Computed values

- Tl2Ga2S3Se [Pm]: GGA-PBEsol cell volume per atom 22.6 Å^3/atom
- MgHfNi₄ [F4̄3m], neutral Hf vacancy, 24-atom simulation cell: GGA-PBEsol density of states within about 0.4 eV of the Fermi energy 0.891 states/eV per atom
- ordered In₀.₂₅Ga₀.₅Al₀.₂₅P₀.₅As₀.₅ [Fmm2]: SevenNet-0 (machine-learned potential) speed of sound (shear waves, polycrystal) 2.588 km/s, Debye temperature from elastic wave velocities 301.3 K
- GaAl6N7 [Imm2], Si substituting for Al (site 3 of 3), 8.33% Si: DD-RSH-CAM computed energy of the lowest unoccupied state relative to the highest occupied state 0.000 eV
- Rb2TiBr2Cl4 [I4/mmm]: GGA-PBEsol bulk elastic modulus 14 GPa
- TiAlV₂C₄ [P1̄], neutral vanadium vacancy, 32-atom simulation cell: r2SCAN+rVV10 density of states within about 0.4 eV of the Fermi energy 0.274 states/eV per atom
- Pb₂Cd₂SnSe₅ [C2/m], neutral H interstitial defect, 30-atom host supercell, chemical potentials taken from the elemental phases: r2SCAN meta-GGA E_f 1.51 eV
- Ga₇P₆As [R3], neutral Ga vacancy (site 1 of 3), 28-atom simulation cell: r2SCAN meta-GGA mean radial displacement of the defect's first coordination shell (positive outward) -0.038 Å, displacement d_max of the most displaced host atom 0.054 Å
- Pd6ZnBi [P4/mmm], neutral Zn-on-Bi antisite, 32-atom cell, from the pure elements: r2SCAN meta-GGA E_f 0.15 eV
- Al3PAs2 [Cmc21], (100) surface, 11.9 Å film: r2SCAN meta-GGA surface energy per unit area 0.81 J/m^2
- Rb₂OsF₆ [Fm3̄m], neutral F vacancy, 36-atom simulation cell: r2SCAN+D3(BJ)-ATM (remark: doubtful: the cells may differ in a second way, such as a distortion that only some of them made, so their differences needn't come from the stated change) density of states within about 0.4 eV of the Fermi energy 0.289 states/eV per atom
- TlCuBiCl₆ [C2]: GAM (remark: doubtful: it includes the strain energy of another functional's geometry) E_form -0.89 eV atom⁻¹
- Y3Au2Ag3 [P-62m]: WC (remark: doubtful: it includes the strain energy of another functional's geometry) E_form -0.55 eV atom⁻¹
- ScMn₄Al₈ [I4/mmm], neutral Al antisite on the Mn site, 26-atom host supercell, chemical potentials taken from the elemental phases: DFT-LDA (remark: doubtful: it includes the strain energy of another functional's geometry) E_f 0.11 eV
- Ni [Fm-3m], Nb substituting for Ni, 1 in 27: r2SCAN meta-GGA density of states within about 0.4 eV of the Fermi energy 1.119 states/eV per atom, spin polarization around the Fermi energy -70.43 %, largest local magnetic moment (spin contribution) 0.848 Bohr magnetons
- Ti₅C₄O(001) surface [Immm], 22.8 Å thick film: DFT-LDA computed band-gap energy 0.00 eV